{"compound": "NaRhSe2", "space_group": "P-3m1", "method": "r2SCAN shifted to the HSE06 gap", "calculated energy difference ΔE (absorption onset minus band gap) [eV]": 0.25, "energy at which direct absorption first reaches 10 per micrometre [eV]": 2.07, "absorption coefficient at 589 nm from direct transitions [per μm]": 18, "maximum theoretical PV efficiency for a 0.5-micrometer-thick absorber (direct absorption only) [%]": 22.2}
{"compound": "Tl2PbUBr8", "space_group": "P-1, no. 2", "method": "r2SCAN+U shifted to the HSE06 gap", "calculated energy difference ΔE (absorption onset minus band gap) [eV]": 0.38, "energy at which direct absorption first reaches 10 per micrometre [eV]": 4.65, "absorption coefficient at 589 nm from direct transitions [per μm]": 0.00, "maximum theoretical PV efficiency for a 0.5-micrometer-thick absorber (direct absorption only) [%]": 4.8}
{"compound": "Li3SbSe4", "space_group": "I-42m", "method": "r2SCAN+rVV10 shifted to the HSE06 gap", "calculated energy difference ΔE (absorption onset minus band gap) [eV]": 0.13, "energy at which direct absorption first reaches 10 per micrometre [eV]": 2.79, "absorption coefficient at 589 nm from direct transitions [per μm]": 0.00, "maximum theoretical PV efficiency for a 0.5-micrometer-thick absorber (direct absorption only) [%]": 11.1}
{"compound": "MgHg2S3", "space_group": "Cmc2_1, no. 36", "method": "r2SCAN+rVV10 shifted to the HSE06 gap", "calculated energy difference ΔE (absorption onset minus band gap) [eV]": 0.03, "energy at which direct absorption first reaches 10 per micrometre [eV]": 2.91, "absorption coefficient at 589 nm from direct transitions [per μm]": 5.1, "maximum theoretical PV efficiency for a 0.5-micrometer-thick absorber (direct absorption only) [%]": 26.6}
{"compound": "C20H16N6O8S2", "space_group": "P-1, no. 2", "method": "r2SCAN+rVV10 shifted to the HSE06 gap", "calculated energy difference ΔE (absorption onset minus band gap) [eV]": 0.01, "energy at which direct absorption first reaches 10 per micrometre [eV]": 3.84, "absorption coefficient at 589 nm from direct transitions [per μm]": 0.00, "maximum theoretical PV efficiency for a 0.5-micrometer-thick absorber (direct absorption only) [%]": 12.4}
{"compound": "KRuH2Cl8", "space_group": "P-1", "method": "r2SCAN+rVV10 shifted to the HSE06 gap", "calculated energy difference ΔE (absorption onset minus band gap) [eV]": 0.02, "energy at which direct absorption first reaches 10 per micrometre [eV]": 2.07, "absorption coefficient at 589 nm from direct transitions [per μm]": 15, "maximum theoretical PV efficiency for a 0.5-micrometer-thick absorber (direct absorption only) [%]": 23.3}
{"compound": "Cs2CdPH", "space_group": "P2_1/m, no. 11", "method": "r2SCAN+rVV10 shifted to the HSE06 gap", "calculated energy difference ΔE (absorption onset minus band gap) [eV]": 0.05, "energy at which direct absorption first reaches 10 per micrometre [eV]": 2.55, "absorption coefficient at 589 nm from direct transitions [per μm]": 0.00, "maximum theoretical PV efficiency for a 0.5-micrometer-thick absorber (direct absorption only) [%]": 14.6}
{"compound": "MgPTe3", "space_group": "R-3", "method": "r2SCAN+rVV10 shifted to the HSE06 gap", "calculated energy difference ΔE (absorption onset minus band gap) [eV]": 0.21, "energy at which direct absorption first reaches 10 per micrometre [eV]": 2.35, "absorption coefficient at 589 nm from direct transitions [per μm]": 1.9, "maximum theoretical PV efficiency for a 0.5-micrometer-thick absorber (direct absorption only) [%]": 21.5}
{"compound": "Tl2Np2HfS6", "space_group": "C2/m, no. 12", "method": "r2SCAN+rVV10 shifted to the HSE06 gap", "calculated energy difference ΔE (absorption onset minus band gap) [eV]": 0.11, "energy at which direct absorption first reaches 10 per micrometre [eV]": 2.05}
{"compound": "AgMnHF6", "space_group": "P1, no. 1", "method": "r2SCAN+U shifted to the HSE06 gap", "calculated energy difference ΔE (absorption onset minus band gap) [eV]": 0.00, "energy at which direct absorption first reaches 10 per micrometre [eV]": 1.69, "maximum theoretical PV efficiency for a 0.5-micrometer-thick absorber (direct absorption only) [%]": 30.2}
{"compound": "CuUSn2S5", "space_group": "Cmc2_1, no. 36", "method": "r2SCAN+rVV10 shifted to the HSE06 gap", "calculated energy difference ΔE (absorption onset minus band gap) [eV]": 0.35, "energy at which direct absorption first reaches 10 per micrometre [eV]": 1.96, "absorption coefficient at 589 nm from direct transitions [per μm]": 12, "maximum theoretical PV efficiency for a 0.5-micrometer-thick absorber (direct absorption only) [%]": 17.4}
{"compound": "C10H10FeN4O10", "space_group": "P-1, no. 2", "method": "r2SCAN+rVV10 shifted to the HSE06 gap", "calculated energy difference ΔE (absorption onset minus band gap) [eV]": 0.05, "energy at which direct absorption first reaches 10 per micrometre [eV]": 5.55, "absorption coefficient at 589 nm from direct transitions [per μm]": 0.00, "maximum theoretical PV efficiency for a 0.5-micrometer-thick absorber (direct absorption only) [%]": 3.1}
{"compound": "Ag2HgI3Br", "space_group": "Cm", "method": "r2SCAN+rVV10 shifted to the HSE06 gap", "calculated energy difference ΔE (absorption onset minus band gap) [eV]": 0.04, "energy at which direct absorption first reaches 10 per micrometre [eV]": 2.96, "absorption coefficient at 589 nm from direct transitions [per μm]": 0.61, "maximum theoretical PV efficiency for a 0.5-micrometer-thick absorber (direct absorption only) [%]": 19.6}
{"compound": "Fr2Ni3S4", "space_group": "Fmmm, no. 69", "method": "r2SCAN+rVV10 shifted to the HSE06 gap", "calculated energy difference ΔE (absorption onset minus band gap) [eV]": 0.40, "energy at which direct absorption first reaches 10 per micrometre [eV]": 3.00, "absorption coefficient at 589 nm from direct transitions [per μm]": 0.00, "maximum theoretical PV efficiency for a 0.5-micrometer-thick absorber (direct absorption only) [%]": 5.8}
{"compound": "Ra2HoCu2CoO7", "space_group": "Pmmm, no. 47", "method": "r2SCAN+U shifted to the HSE06 gap", "remark": "4f levels left out", "calculated energy difference ΔE (absorption onset minus band gap) [eV]": 0.59, "energy at which direct absorption first reaches 10 per micrometre [eV]": 2.48, "absorption coefficient at 589 nm from direct transitions [per μm]": 0.084, "maximum theoretical PV efficiency for a 0.5-micrometer-thick absorber (direct absorption only) [%]": 12.4}
{"compound": "Ba3Ta2Se9", "space_group": "P2_1/c, no. 14", "method": "r2SCAN+rVV10 shifted to the HSE06 gap", "calculated energy difference ΔE (absorption onset minus band gap) [eV]": 0.09, "energy at which direct absorption first reaches 10 per micrometre [eV]": 2.31, "absorption coefficient at 589 nm from direct transitions [per μm]": 1.7, "maximum theoretical PV efficiency for a 0.5-micrometer-thick absorber (direct absorption only) [%]": 21.7}